Simulation summary

When trigonal HgAsP (#156) is calculated with PET-MAD-S 1.6 (machine-learned potential), the lowest Γ-point phonon frequency excluding acoustic modes (imaginary reported as negative) is 16.98 cm⁻¹.